Calculations on Pt3Ru2Cr [Amm2] with PET-OMat-S (machine-learned potential) yield an energy of formation of -0.06 eV/atom.
With r2SCAN+D3(BJ), we obtain for SnAg2Te3 [Fdd2] an energy of formation of -0.12 eV/atom.
With SevenNet-l3i5 (machine-learned potential), we obtain for Sn2Ba2S3O3 [Fmmm] an energy of formation of -1.42 eV/atom.
With hybrid DFT (HSE06), we obtain for MnFe5Co2 [Cmm2] (remark: doubtful: it includes the strain energy of another functional's geometry) an energy of formation of 0.14 eV/atom.
With MS-PBEl, we obtain for InPd4Sc2Y [R-3m] (remark: doubtful: it includes the strain energy of another functional's geometry) an energy of formation of -0.87 eV/atom.
Calculations on SnTiNb2S8 [C2] with rVV10 yield an energy of formation of -1.01 eV/atom.
Calculations on SrBiO2Br [P21/m] with mBEEF (remark: doubtful: it includes the strain energy of another functional's geometry) yield an energy of formation of -2.14 eV/atom.
With PET-MAD-S 1.6 (machine-learned potential), we obtain for In2AuAg3Ba3 [Cm] an energy of formation of -0.48 eV/atom.
With DFT-LDA, we obtain for Ag2K [P6_3/mmc] (remark: doubtful: it includes the strain energy of another functional's geometry) an energy of formation of 0.04 eV/atom.
With DFT (PBEsol), we obtain for Mg2NiPdO6 [R3] an energy of formation of -1.52 eV/atom.
Calculations on Ba2HfSe4 [I4/mmm] with hybrid DFT (HSE06) yield an energy of formation of -1.96 eV/atom.
Calculations on ZnAgPtSc [F-43m] with DFT (PBEsol) yield an energy of formation of -0.61 eV/atom.
Calculations on Sn2GaIn6 [C2/m] with DFT (r2SCAN) yield an energy of formation of 0.07 eV/atom.
With DFT (r2SCAN), we obtain for Ge2O3 [R-3] (remark: doubtful: it includes the strain energy of another functional's geometry) an energy of formation of -1.56 eV/atom.
Calculations on MgBeHg6S8 [F-43m] with PET-OMAD-S (machine-learned potential) yield an energy of formation of -0.42 eV/atom.
Calculations on Ge7Si3C6 [Cm] with DFT (PBEsol) yield an energy of formation of 0.54 eV/atom.